First-principles data

[DFT (PBE)] Pa3As in Pm-3m, No. 221, (111) surface: γ_surf = 1.34 J m⁻²
[DFT (r2SCAN)] LaOs2Si2 in I4/mmm, No. 139, (001) surface, alternate slab termination: γ_surf = 1.51 J m⁻²
[r2SCAN+rVV10] ThCr2Si2-type LuIr2Si2 in I4/mmm, (001) surface, another cut: γ_surf = 2.12 J m⁻²
[a learned potential, which relaxed it where DFT didn't] BiRhTe in C2/c: MLFF-relaxed volume = 24.55 Å³/atom, MLFF formation energy at the MLFF-optimized geometry = -0.193 eV atom⁻¹, ML-predicted energy above hull at the ML-relaxed geometry = 232 meV per atom